DFT results

| Compound | Space group | Functional | Remark | Formation energy from the elements [eV atom⁻¹] |
|---|---|---|---|---|
| tetragonal BeAg2SnSe4 | I-42m | PET-OMAD-S (machine-learned potential) | - | -0.31 |
| PbAl$_2$ZrO$_6$ | P$\bar{3}$m1 | MACE-MPA-0 (machine-learned potential) | - | -2.64 |
| TiVO$_4$ | Imm2 | PBEsol | - | -2.74 |
| K$_2$PdF$_3$Br | Amm2 | r2SCAN | - | -2.15 |
| Ca$_2$Bi$_3$ | C2/m | PET-OMat-S (machine-learned potential) | - | -0.60 |
| HfZr$_2$Cr$_2$N$_5$ | C2/m | PET-OMat-S (machine-learned potential) | - | -1.22 |
| Rb$_2$ThPbS$_4$ | P2/m | MS1 | doubtful: it includes the strain energy of another functional's geometry | -1.47 |
| Ba$_3$Sr$_3$Mg$_3$ZnHg$_2$N$_3$ | Pmmm | PET-OMat-S (machine-learned potential) | - | -0.39 |